Computed values

Task: estimate the r2SCAN+rVV10 result for an unsupported 8-cation-layer (011) slab cleaved from ferroelectric o-HfO₂ (Pca21) (polar axis along c, under -3% biaxial strain, clean surfaces) (remark: not checked against measurements; includes the effect of the field from its faces' net charge; it may have no barrier to the lower form; only metastable).
Answer: surface excess stress per side of the slab, parallel to the 5.07 Å cell axis (negative if compressive) 0.64 N/m, half the slab's total excess 2D stress perpendicular to the 5.07 Å lattice vector (tensile positive) 5.50 N/m and absolute excess shear stress per surface along the 5.07 Å lattice vector 0.85 N/m